First-principles data

PET-MAD-S 1.6 (machine-learned potential) gives a neutral Ga-on-In antisite (site 2 of 2) in InGaAlAs3 [Pmm2] (24-atom cell, from the pure elements) a formation energy of -0.1 eV.

optB88-vdW gives V_P (q = 0) in hexagonal tungsten monophosphide [P6̄m2] (W-rich case, periodic cell with 36 atoms) (remark: doubtful: it includes the strain energy of another functional's geometry) a formation energy of 1.6 eV.

DFT-LDA gives V_Mo (q = 0) (site 2 of 4) in trigonal Mo₄SSe₇ [P3m1] (36-atom host supercell, chemical potentials taken from the elemental phases) (remark: doubtful: it includes the strain energy of another functional's geometry) a formation energy of 5.5 eV.

DFT (PBEsol) gives a neutral Ga vacancy (site 1 of 3) in GaAlN2 [Cm] (24-atom cell, from the pure elements) a formation energy of 7.6 eV.

SevenNet-l3i5 (machine-learned potential) predicts that Liᵢ (q = 0) in rhombohedral K₄ZnAs₂ [R3̄m] (28-atom host supercell, chemical potentials taken from the elemental phases) has a formation energy of 0.1 eV.

DFT-LDA gives V_O (q = 0) in rutile tin(IV) oxide [P4₂/mnm] (Sn-rich case, periodic cell with 24 atoms) (remark: doubtful: it includes the strain energy of another functional's geometry) a formation energy of 1.6 eV.

DFT (PBEsol) predicts that Al_Y (q = 0) in orthorhombic YAlSi [Cmcm] (36-atom host supercell, chemical potentials taken from the elemental phases) has a formation energy of 3.1 eV.

DFT (PBEsol) gives V_Cd (q = 0) in trigonal Mg₂CdZnTe₄ [P3m1] (32-atom host supercell, chemical potentials taken from the elemental phases) (remark: doubtful) a formation energy of 2.5 eV.

DFT (PBE) predicts that V_Al (q = 0) (next to 1 As and 3 P) in trigonal Al₂AsP [P3m1] (32-atom host supercell, chemical potentials taken from the elemental phases) (remark: doubtful: it includes the strain energy of another functional's geometry) has a formation energy of 4.4 eV.

DFT-LDA gives Oᵢ (q = 0) in trigonal Si₃C [P3m1] (Si-rich case, periodic cell with 36 atoms) (remark: doubtful: it includes the strain energy of another functional's geometry) a formation energy of -3.5 eV.

rVV10 gives V_Se (q = 0) (site 3 of 3) in trigonal WMoSSe₃ [P3m1] (24-atom host supercell, chemical potentials taken from the elemental phases) a formation energy of 2.8 eV.

DFT-LDA predicts that Al_Ga (q = 0) in orthorhombic Ga₂AlAs₃ [Imm2] (30-atom host supercell, chemical potentials taken from the elemental phases) (remark: doubtful: it includes the strain energy of another functional's geometry) has a formation energy of -0.3 eV.